DFT results

compound, symmetry, theory, Hill shear modulus [GPa], E_VRH [GPa], Γ-point frequency of the computational cell's topmost phonon branch [cm⁻¹], ν_H, isotropic aggregate V_P [km/s], v_t (polycrystal) [km/s]
Mg2Si2PSb3, C2, SevenNet-l3i5 (machine-learned potential), 16.60, 44.69, 387.8, 0.346, 4.370, 2.118